Calculated properties

According to LDA, an isolated sheet of trigonal PdSeS (P3m1) (3-layer slab) (remark: doubtful) has a workfunction of 4.87 eV.
According to PBEsol, the (100) surface of SrPdCuGe2 (I-4m2) (8.6 Å film) has a workfunction of 3.96 eV.